According to r2SCAN meta-GGA, Ti6Sc2O [P-3m1] has a rigidity modulus of 56 GPa and a tensile modulus of 143 GPa.
According to HSE06 hybrid DFT, columbite Nb2CaO6 has a computed lowest direct bandgap of 5.42 eV and a computed electronic band gap Eg with SOC included of 5.33 eV.
According to r2SCAN with the coupling to phonons, Pt2NdB [P6_222] has a Sommerfeld constant γ from r2SCAN of 3.01 mJ/(mol K²).
According to derived from AMSET without the carriers' screening of phonons (r2SCAN's bands fitted to HSE06's, with spin-orbit coupling), and from the phonons' Boltzmann equation (r2SCAN+rVV10), WTeSe [P-3m1] has a dimensionless figure of merit at 900 K, optimised over electron concentration, with the phonon thermal conductivity scaled from 300 K of 0.82.
According to r2SCAN+rVV10, Li2CuSb [F-43m] has a bulk modulus K of 59 GPa.
At the Meep, on r2SCAN with the gap of HSE06 level, Al2GeS [Pna2_1] shows a WGP extinction ratio at 193 nm of 21.3 dB and a wire-grid polarizer transmittance at 193 nm of 30 %.
At the r2SCAN meta-GGA level, a (110)-oriented surface of GdLa2Si2 [P4/mbm] shows a γ_surf of 1.1 J m-2.
At the r2SCAN meta-GGA level, the (010) surface of CdZn4O5 [Cmc21] shows a γ_surf of 1.0 J m-2.
At the r2SCAN, without spin-orbit coupling, over all directions level, Mg5(PO4)3F [P63/m] shows a me* of 0.47 m₀.
According to r2SCAN meta-GGA, BiNaRb2F6 [Fm-3m] has a calculated density of 4.74 g/cc, an energy above the lowest-energy combination of other phases of 16 meV per atom and an atomisation energy per atom of 3.85 eV/atom.
At the r2SCAN meta-GGA level, Dy4ZnS2 [Cmcm] (remark: 4f moments left out; the magnetic order is undecided) shows a total magnetic moment per atom of 0.1 Bohr magnetons per atom.
At the r2SCAN meta-GGA level, TbLa3O6 [R-3] shows a calculated density of 6.34 g/cc and an energy above the lowest-energy combination of other phases of 7 meV per atom.